{"formula": "orthorhombic TeSO4", "sg": "Ima2, orthorhombic", "xc": "r2SCAN", "isotropic average of the electronic dielectric tensor": 4.07}